DFT results

Q: What does r²SCAN give for Au on Al's site in GaAl3P4 (P-43m) (an ordered alloy)?
A: The distance from the Au atom to its nearest neighbour, P (charge +1) is 2.44 Å, the displacement of the Au atom from the lattice site (charge +1) is 0.01 Å, the distance from the Au atom to its nearest neighbour, P (charge -1) is 2.42 Å, the displacement of the Au atom from the lattice site (charge -1) is 0.02 Å, the distance from the Au atom to its nearest neighbour, P (charge -2) is 2.42 Å and the displacement of the Au atom from the lattice site (charge -2) is 0.01 Å.